[PET-OMat-S (machine-learned potential)] HgZnSe2 in P3m1: bulk modulus K = 47 GPa